calcium diphosphate (C2/m) by GGA-PBEsol (remark: without LO-TO splitting) -> top optical phonon 1079 cm-1
BaCu2S2 (I41/amd), -2% biaxial strain in the (001) plane by GGA-PBEsol (remark: without LO-TO splitting) -> top optical phonon 402 cm-1
NiAgScMg (F-43m) by r²SCAN (remark: without LO-TO splitting) -> top optical phonon 270 cm-1
Hg2Zn3CdS5Se (Cm), in the unit cell of MgZn3Hg2S5Se by PET-MAD-S 1.6 (machine-learned potential) (remark: without LO-TO splitting) -> top optical phonon 324 cm-1